Computed values

[GGA-PBE] Y2AgI2 (P-3m1), wavelength: 1550, thickness: 10: least plasma energy over polarisations = 0.16 eV, width of the clear window above the lowest plasmon = 0.00 eV, reflectance at 1550 nm = 53 %, plasmonic quality −ε1/ε2 at 1550 nm = 0.09, lightness L* = 56, redness a* = 4
[GGA-PBEsol] Nb3Te4 (Pm-3m), wavelength: 633, thickness: 10: least plasma energy over polarisations = 4.85 eV, reflectance at 633 nm = 63 %, plasmonic quality −ε1/ε2 at 633 nm = 0.67, lightness L* = 82, redness a* = -1, yellowness b* = 12
[r²SCAN] ordered MgPd2Sn0.5Si0.5 (P4/mmm): least plasma energy over polarisations = 6.77 eV, share of sunlight that a flat surface absorbs = 32 %, plasmonic quality −ε1/ε2 at 800 nm = 2.22, reflectance at 800 nm = 85 %, transmittance of daylight through a film 10 nm thick = 66 %, contrast of the reflectance between polarisations at 800 nm = 20 points
[GGA-PBEsol] Ti3CSb (Cmcm), wavelength: 633, thickness: 10: least plasma energy over polarisations = 2.28 eV, reflectance at 633 nm = 47 %, plasmonic quality −ε1/ε2 at 633 nm = 0.00, lightness L* = 73, redness a* = 1, yellowness b* = 3